Formula; Space group; Case; Theory; Remark; Result
InGa4Al2Sb7; R3m; -; r²SCAN; -; "ρ 5.157 g/cc; avg. NN distance r_NN 2.670 Å; cell parameter a 4.389 Å; lattice parameter c 75.29 Å; avg. NN distance at the Sb site (4 neighbors) 2.689 Å"
Y3Pt2Zn; P4/mmm; -; HSE06; -; compression modulus 96 GPa
L12 Ni3Ge; -; +1.6% uniaxial strain parallel to [111]; WC; -; computed electronic band gap 0.00 eV
CoIr3Pt8; C2/m; -; PBEsol; -; "average distance between Ir and its 12 nearest neighbours 2.737 Å; average distance between Co and its 12 nearest neighbours 2.718 Å"
Cs2LiAlCl6; Fm-3m, cubic; +2.25% (111) biaxial strain, out-of-plane dimension fixed; PET-OMAD-S+D3(BJ) (machine-learned potential); -; softest optical mode frequency at q = 0 (negative if unstable) 58.08 cm⁻¹
Ti3MoAl2; P4/mmm, tetragonal; -; LDA; -; near-Fermi-level density of states (DOS, window half-width ≈ 0.2 eV) 0.648 states/eV per atom
BaTiP2; R-3m; -; r²SCAN; -; volume 22.8 Å3/atom
Sc3GaN; P63/mmc, hexagonal; -; MACE-MPA-0 (machine-learned potential); -; volume 17.4 Å3/atom
InZnRhO4; Imma, orthorhombic; -; HSEsol; -; compression modulus 188 GPa
tetragonal scheelite BiVO4; I41/a, tetragonal; biaxially strained by +1% in the (001) plane; r2SCAN+D3(BJ)-ATM; -; "energy relative to the unstrained structure 1.800 meV atom⁻¹; average of the two in-plane principal stresses (tension taken as positive) 2.261 GPa"
Au2In2BiSb; P-4m2, tetragonal; biaxially strained by +2% in the (001) plane; PET-OMat-S (machine-learned potential); -; softest optical mode frequency at q = 0 (negative if unstable) 38.24 cm⁻¹
LiAg2NbSe2S2; P2, monoclinic; -; HSE06; -; "average distance between Se and its 4 nearest neighbours 2.594 Å; average distance between S and its 4 nearest neighbours 2.472 Å"
Y2PtCuAl4; Amm2; -; PBEsol; -; compression modulus 102 GPa
ordered Ta0.25Nb0.75S2; C2/m, monoclinic; -; LDA; -; ΔH_f -1.40 eV atom⁻¹
ordered Al0.75Ga0.25P0.5Sb0.5; C2, monoclinic; -; PBEsol; doubtful; static dielectric constant κ 13.3
W2Pt; I4/mcm, tetragonal; in the unit cell of W2Co; r²SCAN; without LO-TO splitting; top zone-centre optical mode 389 cm⁻¹
Pd3Ni3GeSi2; P-6, hexagonal; -; SevenNet-0 (machine-learned potential); -; compression modulus 177 GPa
CrZrCN; R3m, rhombohedral; -; HSE06; not the ground state; volume 10.9 Å3/atom
MoW2B6; R-3m, rhombohedral; -; PET-MAD-S 1.6 (machine-learned potential); -; "G_VRH 126.7 GPa; polycrystalline Young's modulus (Hill) 322.1 GPa; Poisson's ratio (Voigt–Reuss–Hill average) 0.271; speed of sound (longitudinal, polycrystalline) 6.015 km s⁻¹; transverse acoustic velocity v_T in polycrystalline form 3.370 km s⁻¹; θ_D from the mean sound velocity 542.1 K"
Co2GaGe; Fm-3m, cubic; +4.5% (001) biaxial strain, out-of-plane dimension fixed; HSEsol; -; magnetic moment per atom 0.47 μB per atom
HgZn3OTe3; R3m; -; HSE06; -; ΔH_f -0.45 eV atom⁻¹
AlInSiS; Cc, monoclinic; -; PBEsol; -; "transverse acoustic velocity v_T in polycrystalline form 2.782 km s⁻¹; θ_D from the mean sound velocity 321.0 K"
NiAg3; P4/mmm, tetragonal; -; HSE06; -; softest optical mode frequency at q = 0 (negative if unstable) 91.09 cm⁻¹
Li3AgSi2O6; P21; -; PBEsol; -; volume 11.0 Å3/atom
Zn6MgS6Se; R3m, rhombohedral; -; PET-OMat-S (machine-learned potential); -; "elastic modulus C44 23.63 GPa; Poisson's ratio (Voigt–Reuss–Hill average) 0.303; speed of sound (longitudinal, polycrystalline) 5.189 km s⁻¹; transverse acoustic velocity v_T in polycrystalline form 2.760 km s⁻¹; θ_D from the mean sound velocity 332.4 K"
ZnSnAsSb; R3m; -; PBEsol; -; "near-Fermi-level density of states (DOS, window half-width ≈ 0.2 eV) 0.054 states/eV per atom; G_VRH 24.37 GPa; polycrystalline Young's modulus (Hill) 62.78 GPa; elastic modulus C11 93.59 GPa; elastic modulus C12 34.74 GPa; elastic modulus C13 24.16 GPa"
Ti2GaAl; Fm-3m; -; AM05+SOC; -; near-Fermi-level density of states (DOS, window half-width ≈ 0.2 eV) 1.298 states/eV per atom
Na2TiSe3; Imm2, orthorhombic; -; MACE-MPA-0 (machine-learned potential); -; softest optical mode frequency at q = 0 (negative if unstable) 49.68 cm⁻¹
ordered CaMgAu2Al0.5Ga0.5; C222, orthorhombic; -; PET-OMat-S (machine-learned potential); -; "transverse acoustic velocity v_T in polycrystalline form 1.369 km s⁻¹; θ_D from the mean sound velocity 165.0 K"
BaPtGa; P63/mmc; on the lattice of SrPtGa; r²SCAN; -; ρ × λ parallel to the c axis 16.91 10⁻¹⁶ Ω m²
Y2Cu3Ga; Cm; -; PBEsol; -; ΔH_f -0.39 eV atom⁻¹
Mg6TeS5; Pm, monoclinic; -; PBEsol; -; compression modulus 52 GPa